Computed values

[rev-vdW-DF2] reaction Rh(MeCp)(chd)* → Rh(cyclo[CH2CHCHCHCHCH])(MeCp)* + H* on Rh(211) precovered with 7.9 O per nm², 1.78 nm² cell, chd: 1,3-cyclohexadiene (remark: the surface itself rearranges; the layer rearranges into a higher form than its reference, and a lower one may exist): C-H bond length in the transition state (breaking bond) = 1.56 angstrom, magnitude of the TS imaginary frequency with the slab atoms held fixed = 833 cm-1, net atomic Bader charges summed over the adsorbate in the transition state = 0.21 e, ZPE correction to Ea,fwd = -0.10 eV
[rev-vdW-DF2] reaction Mo(CH2CHCH2)Cp(CO)2* → Mo(CH2CHCH)Cp(CO)2* + H* on Mo(110) precovered with 11.4 O per nm², lateral cell area: 1.75 nm² (remark: the layer has a lower arrangement that the search missed; the layer rearranges into a higher form than its reference, and a lower one may exist): C-H bond length in the transition state (breaking bond) = 1.76 angstrom, magnitude of the TS imaginary frequency with the slab atoms held fixed = 83 cm-1, net atomic Bader charges summed over the adsorbate in the transition state = -1.76 e, ZPE correction to Ea,fwd = -0.09 eV
[rev-vdW-DF2] dissociation of adsorbed C2H4 into CH2CH* and H* on Al-terminated ZrAl3(110) (D0₂₃ structure): C-H bond length in the transition state (breaking bond) = 1.57 angstrom, magnitude of the TS imaginary frequency with the slab atoms held fixed = 602 cm-1, net atomic Bader charges summed over the adsorbate in the transition state = -1.51 e, ZPE correction to Ea,fwd = -0.16 eV
[rev-vdW-DF2] the reaction Cu(Cp)* → Cu(cyclo[CCHCHCHCH])* + H* on Al/Cu-terminated θ-CuAl2(101): C-H bond length in the transition state (breaking bond) = 1.76 angstrom, magnitude of the TS imaginary frequency with the slab atoms held fixed = 1067 cm-1, net atomic Bader charges summed over the adsorbate in the transition state = -1.75 e, ZPE correction to Ea,fwd = -0.17 eV
[rev-vdW-DF2] reaction Ni(Me-amd)2* → Ni(CH3NC(CH3)NCH2)(Me-amd)* + H* on Al/Ni-terminated NiAl(110) precovered with 5.5 C2H5 per nm², 1.64 nm² cell, Me-amd: N,N'-dimethylacetamidinate (remark: the barrier may be far too high, as the path may not begin at the reactant's lowest pose; counts from the reactant's rearranged layer; the top may be too high, as its layer is in a higher form than the reactant's; the search may have missed a lower arrangement of the layer; getting through the layer probably has a higher barrier): C-H bond length in the transition state (breaking bond) = 1.59 angstrom, magnitude of the TS imaginary frequency with the slab atoms held fixed = 949 cm-1, net atomic Bader charges summed over the adsorbate in the transition state = -1.64 e, ZPE correction to Ea,fwd = -0.08 eV
[rev-vdW-DF2] reaction Ir(EtCp)(CO)2* → Ir(cyclo[C(CHCH3)CHCHCHCH])(CO)2* + H* on Ir(111) precovered with 7.4 O per nm², lateral cell area: 1.61 nm²: C-H bond length in the transition state (breaking bond) = 1.55 angstrom, magnitude of the TS imaginary frequency with the slab atoms held fixed = 878 cm-1, net atomic Bader charges summed over the adsorbate in the transition state = 0.22 e, ZPE correction to Ea,fwd = -0.16 eV
[rev-vdW-DF2] CH3CH(CH3)O(a) → CH3C(CH3)O(a) + H(a) on Ti5Si3(0001)-Si/Ti (remark: the program warned about an electronic state; the barrier may be too low, as DFT didn't follow the whole path): C-H bond length in the transition state (breaking bond) = 1.74 angstrom, magnitude of the TS imaginary frequency with the slab atoms held fixed = 349 cm-1, net atomic Bader charges summed over the adsorbate in the transition state = -1.24 e, ZPE correction to Ea,fwd = -0.18 eV
[rev-vdW-DF2] the reaction Ti(N(CH3)2)3(Cp)* → Ti(CH3NCH2)(N(CH3)2)2(Cp)* + H* on Si/Ti-terminated C54-TiSi2(131) (axes a < b < c) (remark: the barrier may be too low, as DFT didn't follow the whole path): C-H bond length in the transition state (breaking bond) = 1.83 angstrom, magnitude of the TS imaginary frequency with the slab atoms held fixed = 502 cm-1, net atomic Bader charges summed over the adsorbate in the transition state = -0.76 e, ZPE correction to Ea,fwd = -0.21 eV